r²SCAN with semicore states gives a Ga atom (bonded to 4 O at 1.82 to 1.91 Å) in a-InGaZnO4 (low density, 5.53 g/cc) (defect-free, quenched sample 6) (remark: such values missed their lab check; a learned potential made the glass; the sign means little, as η is near 1) a ⁷¹Ga C_Q of 20.0 MHz.